Calculated properties

crystal; case; method; remark; result
adsorbate-free CoSi2(111) cut to expose an intact Si-Co-Si sandwich layer; "surface Si atom (bonded to 2 Co and 2 Si, and to C of the adsorbate; level with the adsorbate-free surface's top heavy atom; one of 2 alike) beside intact adsorbed CF, surface coverage 0.91 nm⁻²"; RPBE ΔSCF on r²SCAN+rVV10 geometries; "its lab check passed, but had no case like this; at best metastable, as a reacted form is lower; a bond of the surface opens"; "BE(Si 2p3/2) relative to the Fermi edge with single-line experimental calibration 99.10 eV; Si 2p3/2 core-level shift with respect to the substrate line -0.40 eV"
pristine rhodium (111) substrate; "N atom (in C2CoNO3; bonded to O and Co) of reacted Co(CO)3(NO) (split into C2CoNO3 (on Rh) and CO (on Rh)), surface coverage 1.01 nm⁻²"; RPBE ΔSCF on r²SCAN+rVV10 geometries; "not checked against measurements; other products may be lower"; N 1s core-electron binding energy shift (ΔCEBE) from the N with bonded neighbours O and Co in Co(CO)3(NO) vapour, once the pre-adsorption work function is added to the surface value -3.24 eV